DFT results

RbIrPoO6 (P312), (11-20)-oriented surface, 5.5 Å thick film / r²SCAN+rVV10 (remark: doubtful) / work function φ: 5.91 eV
TiSnS4 (P2_1/c), (0 0 1)-oriented surface, 9.1 Å thick film / DFT (LDA) / work function φ: 5.18 eV
SrAuBi2 (P4/nmm), (1 0 0)-oriented surface, 4.7 Å thick film / hybrid DFT (HSE06) / work function φ: 3.85 eV
YCuSi3 (P2/m), (1 0 0)-oriented surface, 7.9 Å thick film / DFT (r2SCAN) / work function φ: 4.19 eV
YNi4GaAl2 (R-3m), (11-20)-oriented surface, 4.0 Å thick film / optPBE-vdW / work function φ: 4.42 eV
TiNb2Mo3 (Cmm2), (010) surface, 6.8 Å film / DFT (r2SCAN) / work function φ: 4.67 eV
Ca3AgIn2 (P4/mmm), (1 1 0)-oriented surface, 10.5 Å thick film / rev-vdW-DF2 / work function φ: 3.23 eV
BaMgAg (I4/mmm), (1 0 0)-oriented surface, 4.7 Å thick film / PBEsol+D3(BJ) / work function φ: 2.59 eV
MgPd6Ga8 (R-3), (0001)-oriented surface, 10.3 Å thick film / r²SCAN+SOC / work function φ: 4.52 eV
Zr2PtGe2 (P4/mbm), (100) surface, 9.8 Å film / r²SCAN+SOC / work function φ: 3.54 eV
In4GeS3 (Pmmn), (1 0 0)-oriented surface, 8.3 Å thick film / hybrid DFT (HSE06) (remark: doubtful: this k-mesh is coarse for a metal) / work function φ: 3.90 eV
HCoO2 (R-3m), (11-20) surface, 11.4 Å film / BEEF-vdW / work function φ: 5.51 eV
Hf6InN (R-3), (11-20)-oriented surface, 8.4 Å thick film / DFT (r2SCAN) / work function φ: 3.66 eV
MoPt4 (I4/m), (100) surface, 9.3 Å film / r²SCAN+SOC / work function φ: 5.27 eV
HfAgGe2 (P4/nmm), (1 0 0)-oriented surface, 7.7 Å thick film / DFT (r2SCAN) / work function φ: 4.58 eV
Cr2As (P4/nmm), (1 0 0)-oriented surface, 7.0 Å thick film / DFT (PBEsol) / work function φ: 4.47 eV